Calculated properties

Task: estimate the transition-state theory on HSE06-D3(BJ)//r2SCAN+rVV10 result for the reaction O-[C3H9Si]* + SiH2I2 → O-SiH2I* + [C3H9Si]I at a full inhibitor layer of (dimethylamino)trimethylsilane (bound by SiMe3(NMe2) + H* → SiC3H9* + C2H7N; 0.7 per nm²) on methylated amorphous SiO2 (a model of SiOCH), with 2.8 Si-CH3 and 1.4 OH per nm² (1.45 nm² cell, gas at 10 Pa) (remark: not checked against measurements; one patch of a glass that a learned potential made; the slab may have a lower form; with estimated vibrations).
Answer: log10 of the first-order rate constant for reaction of the adsorbed species, in s⁻¹, at 400 °C -5.9

Task: estimate the LDA result for Dy-substituted polar orthorhombic Hf0.5Zr0.5O2 with Dy on 18.8% of cation sites and 4.69% of the O sites vacant to compensate it (stress-free, one quasi-random Hf13Zr13Dy6O61 cell, single domain, axis 1 the long one and 3 along the polarization as counted from fluorite) (remark: not checked against measurements; the polar phase is strongly distorted; a more distorted form of the stress-free polar phase is lower; uncertain, as one strain is very soft).
Answer: piezoelectric charge coefficient (d31) 11.7 pm/V, piezoelectric charge coefficient (d32) -1.7 pm/V, piezoelectric charge coefficient (d15) 8.8 pm/V and piezoelectric charge coefficient (d24) 13.7 pm/V